First-principles data

r²SCAN+rVV10 run on t-ZrO2:Ag (P42/nmc) with 6.25% Ag on the cation sublattice and 4.69% charge-compensating V_O on the O sublattice, stress-free, Zr30Ag2O61 SQS supercell, one configuration finished: average Bader charge of Ag = 0.66 e, average Bader charge of Zr = 2.69 e, average Bader charge of O = -1.34 e